{"formula": "zirconium carbide", "sg": "No. 225", "case": "on the lattice of TiC", "xc": "DFT-r2SCAN", "electron-phonon coupling parameter": 0.123, "electron mean free path (EMFP) at room temperature [nm]": 55.52}
{"formula": "intermetallic LiGa", "sg": "No. 227", "xc": "DFT-PBEsol", "remark": "doubtful", "electron-phonon coupling parameter": 0.297, "electron mean free path (EMFP) at room temperature [nm]": 23.80}
{"formula": "gamma-zirconium monohydride", "case": "+1.5% shear strain between [001] and [100]", "xc": "DFT-PBEsol", "electron-phonon coupling parameter": 0.382, "electron mean free path (EMFP) at room temperature [nm]": 5.131}
{"formula": "fluorite-type platinum dialuminide", "sg": "No. 225", "case": "+2.4% biaxial strain in the (110) plane", "xc": "DFT-PBEsol", "electron-phonon coupling parameter": 0.428, "electron mean free path (EMFP) at room temperature [nm]": 12.71}